## D019 Fe3Ga, uniaxially strained by +1.6% along [0001], zero transverse strain
GGA-PBEsol results
calculated band gap: 0.00 eV

## Cd1 Na2 S1 Se3 Sn1 [P1]
DFT-LDA results
calculated band gap: 1.30 eV

## Mo1 P1 V1 [P-62m]
HISS results
calculated band gap: 0.00 eV

## NbOI3 (niobium oxytriiodide) [C2/m]
DD-PBE0 results
calculated band gap: 1.38 eV